According to rev-vdW-DF2, C absorbed interstitially just under the (100) surface of Ir (1.7 C atoms/nm², lowest-energy site within 2.15 Å below the surface) (remark: the real surface reconstructs, unlike this one) has a lowest of the three vibrational frequencies of C (host atoms fixed) of 378 cm⁻¹, a vibrational wavenumber of C in the frozen host (intermediate mode of three) of 449 cm⁻¹ and a C local vibrational mode (LVM) frequency, highest of three, host frozen of 757 cm⁻¹.
According to rev-vdW-DF2, the transition state for diffusion of C into the Si-terminated C54-TiSi2(111) surface (axes a < b < c, 1.5 C atoms/nm², between its most stable site up to 2.15 Å deep and that 2.15 to 4.3 Å deep) (remark: the clean surface is partly reconstructed) has a C vibrational frequency (lower of two transverse modes, frozen lattice) of 322 cm⁻¹ and a frozen-host vibration frequency of the carbon atom for the harder of its two modes transverse to the path of 856 cm⁻¹.
At the rev-vdW-DF2 level, the transition state for diffusion of C into the Si-terminated NiSi2(111) surface (2.0 C atoms/nm², between its most stable site up to 2.58 Å deep and that 2.58 to 5.16 Å deep) shows a C vibrational frequency (lower of two transverse modes, frozen lattice) of 388 cm⁻¹ and a frozen-host vibration frequency of the carbon atom for the harder of its two modes transverse to the path of 678 cm⁻¹.
At the rev-vdW-DF2 level, C at a subsurface interstitial site of the Co/Si-terminated CoSi2(110) surface (1.2 C/nm², most stable site at a depth of 2.15–4.3 Å) (remark: metastable, as a structure with a displaced host atom lies lower) shows a lowest of the three vibrational frequencies of C (host atoms fixed) of 311 cm⁻¹, a vibrational wavenumber of C in the frozen host (intermediate mode of three) of 692 cm⁻¹ and a C local vibrational mode (LVM) frequency, highest of three, host frozen of 888 cm⁻¹.
According to rev-vdW-DF2, C at a subsurface interstitial site of the Al/Co-terminated CoAl(110) surface (1.5 C atoms/nm², lowest-energy site within 2.15 Å below the surface) has a lowest of the three vibrational frequencies of C (host atoms fixed) of 567 cm⁻¹, a vibrational wavenumber of C in the frozen host (intermediate mode of three) of 603 cm⁻¹ and a C local vibrational mode (LVM) frequency, highest of three, host frozen of 678 cm⁻¹.
At the rev-vdW-DF2 level, the transition-state structure for C diffusing into NiSi(111) (Ni/Si termination) (axes b < a < c, 1.3 C atoms/nm², between its most stable site up to 2.15 Å deep and that 2.15 to 4.3 Å deep) shows a C vibrational frequency (lower of two transverse modes, frozen lattice) of 565 cm⁻¹ and a frozen-host vibration frequency of the carbon atom for the harder of its two modes transverse to the path of 716 cm⁻¹.
According to rev-vdW-DF2, C at a subsurface interstitial site of the Co/Si-terminated CoSi(100) surface (1.3 C/nm², most stable site at a depth of 2.15–4.3 Å) has a lowest of the three vibrational frequencies of C (host atoms fixed) of 494 cm⁻¹, a vibrational wavenumber of C in the frozen host (intermediate mode of three) of 611 cm⁻¹ and a C local vibrational mode (LVM) frequency, highest of three, host frozen of 848 cm⁻¹.
According to rev-vdW-DF2, the TS for inward diffusion of C at Pd(100) (1.6 carbon atoms nm⁻², on the path linking the energetically preferred shallow (≤ 2.15 Å) and deeper (2.15–4.3 Å) subsurface positions) has a C vibrational frequency (lower of two transverse modes, frozen lattice) of 635 cm⁻¹ and a frozen-host vibration frequency of the carbon atom for the harder of its two modes transverse to the path of 742 cm⁻¹.
According to rev-vdW-DF2, the C adatom on the mixed Al/Rh-terminated RhAl(110) surface (lowest-energy site at a coverage of 1.3 C/nm²) has a lowest of the three vibrational frequencies of C (host atoms fixed) of 140 cm⁻¹, a vibrational wavenumber of C in the frozen host (intermediate mode of three) of 587 cm⁻¹ and a C local vibrational mode (LVM) frequency, highest of three, host frozen of 623 cm⁻¹.
According to r²SCAN, a single C atom inserted into amorphous Ta36Si14N50 (in one cell, at the highest saddle of the easiest endless path, with nearby atoms N 1.42, Si 1.83, Ta 2.10, Ta 2.11, Ta 2.26 Å away) (remark: a learned potential made the glass; no mode is imaginary here, as the unstable one also moves the host) has a lowest of the three C vibrational frequencies with host atoms fixed of 519 cm⁻¹, a frequency of the second-lowest of the three carbon vibrational modes with the host held fixed of 613 cm⁻¹ and a ν_max of the three C modes (host fixed) of 919 cm⁻¹.
At the rev-vdW-DF2 level, the TS for inward diffusion of C at Nb(110) (1.6 carbon atoms nm⁻², on the path linking the energetically preferred shallow (≤ 2.15 Å) and deeper (2.15–4.3 Å) subsurface positions) shows a C vibrational frequency (lower of two transverse modes, frozen lattice) of 602 cm⁻¹ and a frozen-host vibration frequency of the carbon atom for the harder of its two modes transverse to the path of 635 cm⁻¹.
According to rev-vdW-DF2, the transition state for diffusion of C into the Ru/Si-terminated CsCl-type RuSi(110) surface (1.4 C atoms/nm², between its most stable site up to 2.15 Å deep and that 2.15 to 4.3 Å deep) has a C vibrational frequency (lower of two transverse modes, frozen lattice) of 692 cm⁻¹ and a frozen-host vibration frequency of the carbon atom for the harder of its two modes transverse to the path of 781 cm⁻¹.